{"formula": "rhodium aluminide", "sg": "#221", "case": "free-standing (110) slab, 0.63 nm thick,, 3 atomic layers thick, top surface covered by an ordered chlorine overlayer at 8 atoms nm⁻², T = 300 K, current ∥ [001]", "xc": "r2SCAN", "remark": "not checked against measurements; the adsorbed atoms are so close that they probably repel and overlap", "ballistic conductance per width [G₀/nm]": 5.64, "ballistic conductance per cross-sectional area [×10¹⁵ S/m²]": 0.692, "ratio to the bulk's ballistic conductance per area": 1.48, "ratio to the bulk's conductivity (at the same constant relaxation time)": 1.18, "ratio to the clean film's ballistic conductance (along the same crystal direction)": 0.833}
{"formula": "I–W pair (neutral atoms, isolated)", "case": "lowest-energy state found, with respect to the isolated atoms", "xc": "scalar-relativistic MP2", "remark": "not checked against measurements; lacks spin-orbit coupling, which matters here", "interaction energy (2 Å apart) [eV]": 1.432, "interaction energy (2.2 Å apart) [eV]": -1.789, "interaction energy (2.4 Å apart) [eV]": -2.973}
{"formula": "a-SiOC (9 at.% C, H-free, Si42C10O64 supercell)", "case": "reaction Si-C + NH3 → Si-NH2 + H-C of one molecule with one Si-C bond, bond with min. ETS among those tested", "xc": "r²SCAN+rVV10", "remark": "barely checked against measurements; the glass is a bond-switching model; probably about 0.2 eV too low, to judge by coupled cluster on molecules", "activation barrier (from the molecule's lowest state beside the bond) [eV]": 0.97}
{"formula": "a-Si3N4 surface bearing 4.3 NH2 groups and 4.3 NH groups per nm²", "case": "WCl5 adsorbed, 1.16 nm² supercell", "xc": "optB88-vdW//r²SCAN+rVV10", "remark": "not checked against measurements; includes a surface proton's move; one patch of a glass that a learned potential made; the slab has a lower form", "molecular adsorption energy (negative if bound) [eV]": -2.27}
{"formula": "titanium aluminide", "sg": "#123", "case": "L10 structure, in tension along [001], other stresses relaxed", "xc": "r2SCAN", "remark": "past the first instability in r2SCAN", "true tensile stress (at 35% tensile strain) [GPa]": 30.9, "true tensile stress (at 37.5% tensile strain) [GPa]": 31.0, "true tensile stress (at 40% tensile strain) [GPa]": 30.8, "true tensile stress (at 42.5% tensile strain) [GPa]": 30.4, "true tensile stress (at 45% tensile strain) [GPa]": 29.8}
{"formula": "(0001)-oriented wurtzite Al0.67Sc0.33N between short-circuited titanium-terminated TiN(111) electrodes", "case": "8 cation planes thick, ordered alloy with zigzag chains of the rarer cation, rock-salt TiN strained to fit the film, abrupt single-domain model, with 1/3 N removed for each outermost cation at its top interface, polarized away from the top interface, planes counted from the interface that the polarization points away from", "xc": "r²SCAN+rVV10", "remark": "not checked against measurements; the electrode is strained by up to 5.6%", "out-of-plane polar cation-anion offset in cation plane 2 [Å]": 0.54, "out-of-plane polar cation-anion offset in cation plane 3 [Å]": 0.54, "out-of-plane polar cation-anion offset in cation plane 4 [Å]": 0.54, "out-of-plane polar cation-anion offset in cation plane 5 [Å]": 0.55, "out-of-plane polar cation-anion offset in cation plane 6 [Å]": 0.55, "out-of-plane polar cation-anion offset in cation plane 7 [Å]": 0.54}
{"formula": "amorphous TiO2 with 4.1 OH per nm², carrying the product of O-H* + MoO2Cl2 → O-MoO2Cl* + HCl", "case": "reaction MoO2Cl* + H2 → MoHOCl(OH)*, 1.46 nm² cell, gas at 10 Pa", "xc": "transition-state theory on ωB97M-V//r²SCAN+rVV10", "remark": "not checked against measurements; one patch of a glass that a learned potential made; the precursor's own reaction is doubtful; with estimated vibrations", "log10 of the rate constant of the reaction from the adsorbed state in s⁻¹ (250 °C)": -7.4}
{"formula": "F/W(110) with 14.2 F atoms nm⁻² adsorbed on the originally clean surface", "case": "removal of one surface atom as WF4(g), 0.85 nm² surface cell", "xc": "r²SCAN+rVV10", "remark": "not checked against measurements; an upper bound", "removal energy (at the easiest site found, with any ligands taken from the surface) [eV]": 6.06}